Calculated properties

According to r2SCAN+rVV10, Ir6 cluster adsorbed on clean TaC(100) (minimum-energy surface-parallel geometry) has a minimum Ir–Ir distance within the cluster of 2.68 Å, a d_min to surface C of 1.92 Å, a Bader charge transfer from the cluster to the support (positive when the cluster loses electrons) of -2.42 e, a total Hirshfeld spin moment of the cluster of 0.0 μ_B and a cluster–support adhesion energy, E_adh (gas-phase cluster fixed in the adsorbed geometry as reference, positive for binding) of 22.40 eV. According to r2SCAN+rVV10, a cluster of 6 iridium atoms on a bare (10-10)-oriented wurtzite ZnO substrate (lowest in energy among the heaped or upright isomers) has a minimum Ir–Ir distance within the cluster of 2.34 Å, a d_min to surface O of 2.14 Å, a Bader charge transfer from the cluster to the support (positive when the cluster loses electrons) of 0.53 e, a total Hirshfeld spin moment of the cluster of 4.8 μ_B and a cluster–support adhesion energy, E_adh (gas-phase cluster fixed in the adsorbed geometry as reference, positive for binding) of 7.03 eV. According to r2SCAN+rVV10, Ir5 cluster adsorbed on clean IrO2(110) (minimum-energy surface-parallel geometry) (remark: the thin slab distorts) has a minimum Ir–Ir distance within the cluster of 2.34 Å, a d_min to surface O of 1.95 Å, a Bader charge transfer from the cluster to the support (positive when the cluster loses electrons) of 1.69 e, a total Hirshfeld spin moment of the cluster of 3.5 μ_B and a cluster–support adhesion energy, E_adh (gas-phase cluster fixed in the adsorbed geometry as reference, positive for binding) of 13.24 eV. At the r2SCAN+rVV10 level, a 3-atom Ir cluster on bare NiAl(110) (lowest heaped or upright form) shows a minimum Ir–Ir distance within the cluster of 2.39 Å, a d_min to surface Ni of 2.46 Å, a Bader charge transfer from the cluster to the support (positive when the cluster loses electrons) of -2.38 e, a total Hirshfeld spin moment of the cluster of 1.4 μ_B and a cluster–support adhesion energy, E_adh (gas-phase cluster fixed in the adsorbed geometry as reference, positive for binding) of 8.73 eV. At the r2SCAN+rVV10 level, iridium cluster (n = 3) on a bare monoclinic-phase HfO2(-111) substrate (lowest in energy among the heaped or upright isomers) shows a minimum Ir–Ir distance within the cluster of 2.31 Å, a d_min to surface O of 2.07 Å, a Bader charge transfer from the cluster to the support (positive when the cluster loses electrons) of -0.09 e, a total Hirshfeld spin moment of the cluster of 1.0 μ_B and a cluster–support adhesion energy, E_adh (gas-phase cluster fixed in the adsorbed geometry as reference, positive for binding) of 6.32 eV. At the r2SCAN+rVV10 level, Ir3/MoS2 monolayer, freestanding, with 1 in 16 top S atoms vacant (lowest in energy among the heaped or upright isomers) shows a minimum Ir–Ir distance within the cluster of 2.32 Å, a d_min to surface S of 2.27 Å, a Bader charge transfer from the cluster to the support (positive when the cluster loses electrons) of -0.16 e, a total Hirshfeld spin moment of the cluster of 0.8 μ_B and a cluster–support adhesion energy, E_adh (gas-phase cluster fixed in the adsorbed geometry as reference, positive for binding) of 6.73 eV. According to r2SCAN+rVV10, a 2-atom Ir cluster on bare TiN(100) (lowest heaped or upright form) has a minimum Ir–Ir distance within the cluster of 2.29 Å, a d_min to surface N of 1.96 Å, a Bader charge transfer from the cluster to the support (positive when the cluster loses electrons) of -0.86 e, a total Hirshfeld spin moment of the cluster of 1.5 μ_B and a cluster–support adhesion energy, E_adh (gas-phase cluster fixed in the adsorbed geometry as reference, positive for binding) of 5.16 eV. At the r2SCAN+rVV10 level, Ir5 cluster adsorbed on clean GaN(10-10) (minimum-energy surface-parallel geometry) shows a minimum Ir–Ir distance within the cluster of 2.34 Å, a d_min to surface N of 1.90 Å, a Bader charge transfer from the cluster to the support (positive when the cluster loses electrons) of -0.17 e, a total Hirshfeld spin moment of the cluster of 2.6 μ_B and a cluster–support adhesion energy, E_adh (gas-phase cluster fixed in the adsorbed geometry as reference, positive for binding) of 9.42 eV. At the r2SCAN+rVV10 level, a 2-atom Ir cluster on bare β-Si3N4(0001) (lowest flat-lying form) (remark: the surface is metastable, as it has a lower form) shows a minimum Ir–Ir distance within the cluster of 2.45 Å, a d_min to surface N of 1.95 Å, a Bader charge transfer from the cluster to the support (positive when the cluster loses electrons) of -0.16 e, a total Hirshfeld spin moment of the cluster of 1.5 μ_B and a cluster–support adhesion energy, E_adh (gas-phase cluster fixed in the adsorbed geometry as reference, positive for binding) of 9.10 eV. At the r2SCAN+rVV10 level, iridium cluster (n = 4) on a bare WC(0001) substrate with an tungsten-terminated surface (minimum-energy surface-parallel geometry) shows a minimum Ir–Ir distance within the cluster of 2.78 Å, a d_min to surface W of 2.45 Å, a Bader charge transfer from the cluster to the support (positive when the cluster loses electrons) of -3.10 e, a total Hirshfeld spin moment of the cluster of 0.0 μ_B and a cluster–support adhesion energy, E_adh (gas-phase cluster fixed in the adsorbed geometry as reference, positive for binding) of 23.66 eV. At the r2SCAN+rVV10 level, Ir_n (n = 2) on an α-cristobalite SiO2(101) slab carrying 4.9 surface Si-CH3 units per nm² (minimum-energy surface-parallel geometry) (remark: the flat form isn't level) shows a minimum Ir–Ir distance within the cluster of 2.22 Å, a d_min to surface H of 1.98 Å, a Bader charge transfer from the cluster to the support (positive when the cluster loses electrons) of 0.00 e, a total Hirshfeld spin moment of the cluster of 3.9 μ_B and a cluster–support adhesion energy, E_adh (gas-phase cluster fixed in the adsorbed geometry as reference, positive for binding) of 0.79 eV. At the r2SCAN+rVV10 level, Ir cluster with 5 atoms on Cu(111) (minimum-energy surface-parallel geometry) (remark: the program warned about an electronic state) shows a minimum Ir–Ir distance within the cluster of 2.39 Å, a d_min to surface Cu of 2.49 Å, a Bader charge transfer from the cluster to the support (positive when the cluster loses electrons) of -0.99 e, a total Hirshfeld spin moment of the cluster of 4.0 μ_B and a cluster–support adhesion energy, E_adh (gas-phase cluster fixed in the adsorbed geometry as reference, positive for binding) of 11.61 eV. According to r2SCAN+rVV10, a 2-atom Ir cluster on monolayer 1T-SnS2 (lowest form found, including any reaction with the surface) (remark: it reacts with the surface, and a lower structure may well be missing) has a minimum Ir–Ir distance within the cluster of 2.82 Å, a d_min to surface S of 2.24 Å, a Bader charge transfer from the cluster to the support (positive when the cluster loses electrons) of 0.03 e, a total Hirshfeld spin moment of the cluster of 0.0 μ_B and a cluster–support adhesion energy, E_adh (gas-phase cluster fixed in the adsorbed geometry as reference, positive for binding) of 10.64 eV. According to r2SCAN+rVV10, Ir_6 cluster on graphene (minimum-energy surface-parallel geometry) has a minimum Ir–Ir distance within the cluster of 2.26 Å, a d_min to surface C of 2.17 Å, a Bader charge transfer from the cluster to the support (positive when the cluster loses electrons) of 0.43 e, a total Hirshfeld spin moment of the cluster of 0.0 μ_B and a cluster–support adhesion energy, E_adh (gas-phase cluster fixed in the adsorbed geometry as reference, positive for binding) of 1.61 eV. At the r2SCAN+rVV10 level, a cluster of 2 Ir atoms on a single layer of 1T-PtSe2 (minimum-energy surface-parallel geometry) (remark: the flat form isn't level) shows a minimum Ir–Ir distance within the cluster of 2.43 Å, a d_min to surface Se of 2.26 Å, a Bader charge transfer from the cluster to the support (positive when the cluster loses electrons) of -0.03 e, a total Hirshfeld spin moment of the cluster of 1.0 μ_B and a cluster–support adhesion energy, E_adh (gas-phase cluster fixed in the adsorbed geometry as reference, positive for binding) of 3.56 eV. According to r2SCAN+rVV10, Ir_3 on bare Si(100)-p(2×2) with tilted (buckled) dimers (lowest-energy configuration found, surface reaction allowed) (remark: an atom lies within the surface; it reacts with the surface, and a lower structure may well be missing) has a minimum Ir–Ir distance within the cluster of 2.86 Å, a d_min to surface Si of 2.22 Å, a total Hirshfeld spin moment of the cluster of 0.0 μ_B and a cluster–support adhesion energy, E_adh (gas-phase cluster fixed in the adsorbed geometry as reference, positive for binding) of 18.42 eV.